First-principles data

Formula & Space group & Case & Functional & Energy of substitution [eV] \\
\hline
PtN2 & Pa-3 & Nb substituting for Pt, 1 in 8 & PBEsol & -0.07 \\